Computed values

crystal  symmetry  theory  energy spacing of the two uppermost valence bands [eV]
CaO2  I4/mmm  r²SCAN  0.00
GaTaO4  I4_1md  r²SCAN  0.56